Task: estimate the HSEsol result for orthorhombic CrVTi (space group Imma, no. 74).
Answer: computed band gap 0.00 eV

Task: estimate the hybrid DFT (HSE06) result for rhombohedral NaIF6 (space group R-3m, no. 166).
Answer: onset of strong absorption (10 per μm) 4.954 eV, reflectance at 589 nm 5.563 %, refractive index at 589 nm 1.617, extinction coefficient at 589 nm 0.000, refractive index at 193 nm 0.523 and extinction coefficient at 193 nm 0.968